When TiIrRh2 in P4/mmm is calculated with r2SCAN+SOC, the DOS within ~0.4 eV of E_F is 0.790 states/eV per atom.